Calculated properties

| compound | space group | system | functional | remark | result | experiment |
|---|---|---|---|---|---|---|
| BiZrO4 | P-1, triclinic | holes | r²SCAN + spin-orbit coupling | The undoped crystal's own electrons and holes change the coefficient by 10 μV/K or more up to 10¹⁸ per cm³ at 900 K, and the second set's often at heavier doping and lower temperature too. Those values hang on the gap, and on giving electrons and holes the same relaxation time. r2SCAN usually makes a gap too narrow. HSE06 gives these bands a gap of 2.26 eV | Seebeck coefficient at 900 K (doping 1e+18 per cm³) 756 μV/K; Seebeck coefficient at 900 K (doping 1e+19 per cm³) 598 μV/K; Seebeck coefficient at 900 K (doping 1e+20 per cm³) 399 μV/K; Seebeck coefficient at 900 K (doping 1e+21 per cm³) 200 μV/K | - |
| CuAlTeSe | I212121 | - | HSE06 + spin-orbit coupling | - | undoped carriers of each sign (900 K) 7.3e+14 per cm³ | - |
| Na2CoGeO4 | Pmn21 | - | r²SCAN+U | - | isochoric specific heat at 298 K 0.646 J/(g K) | - |
| La2Hf2O7 | Cmc21, orthorhombic | - | r2SCAN meta-GGA | - | static dielectric constant 33 | La2Hf2O7 (amorphous): static permittivity 18 (approximate, MBD film on Si) |
| alpha-Li2O | - | CB electrons | r²SCAN + spin-orbit coupling | - | highest power factor over relaxation time (300 K) 9.6 ×10¹⁰ W/(m K² s); highest power factor over relaxation time (600 K) 27 ×10¹⁰ W/(m K² s); highest power factor over relaxation time (900 K) 50 ×10¹⁰ W/(m K² s) | - |
| pyrophanite (MnTiO3) | R-3 | at 600 K | r²SCAN+U | - | lattice thermal conductivity 4.2 W/(m K); isotopically pure lattice thermal conductivity 4.2 W/(m K); lattice thermal conductivity in 100 nm grains 3.3 W/(m K); lattice thermal diffusivity 1.2 mm²/s; isochoric heat capacity 3.53 MJ/(m³ K); heat capacity weighted anharmonic linewidth percent of frequency 5.6 | - |
| Y4RuCd | F-43m, cubic | - | r2SCAN meta-GGA | - | mean phonon frequency (Y) 116 cm-1; mean phonon frequency (Ru) 97 cm-1; mean phonon frequency (Cd) 87 cm-1 | - |
| Ba3Al10GeO20 | C2/m, monoclinic | - | r2SCAN meta-GGA | - | percent change of axes for 1 percent of volume (a) 0.40; percent change of axes for 1 percent of volume (b) 0.30; percent change of axes for 1 percent of volume (c) 0.31 | - |